DFT results

[PET-OMat-S (machine-learned potential)] VPtNi (space group C2/c), (001) surface, 8.5 Å film: specific surface energy = 2.04 J/m²